Simulation summary

Formula, Space group, Method, Unit-cell edge length a [Å], c-axis length [Å], Density [g/cm^3], avg. NN distance rNN [Å]
Re1 S1 Se1, "R3m, No. 160", PBE+D3(BJ), 3.133, 18.92, 9.204, 2.437